First-principles data

| Crystal | Case | Theory | Remark | Gallium-71 quadrupolar coupling C_Q [MHz] |
|---|---|---|---|---|
| InGaZnO4 (amorphous, low density, 4.75 g/cm³) | Ga atom (bonded to 4 O; 3.58 Å from the defect) at an O vacancy (charge +2; the missing O was bonded to 2 In and 1 Zn; nearest metals In at 2.5 Å, Zn at 2.6 Å, In at 2.7 Å, Ga at 3.3 Å and Ga at 3.6 Å) | LAK on r2SCAN geometries | such values missed their lab check; a learned potential made the glass; the structure isn't a minimum in HSE06; includes a lasting rearrangement of the glass | -22.5 |